Compound & Space group & Functional & Energy relative to the ordered I4 structure [meV/atom] \\
\hline
Sr$_2$TaNbN$_2$O$_4$ & P4cc, No. 103 & HSE & -1.597 \\